First-principles data

Crystal  Symmetry  System  Functional  Surface formation energy [J m⁻²]
tetragonal ScHf2ZrOs4  I4/mmm, no. 139  (1 1 0) facet  r²SCAN  2.78
tetragonal BaCu2Zn9  I4_1/amd, no. 141  (1 0 1) facet  r²SCAN  1.03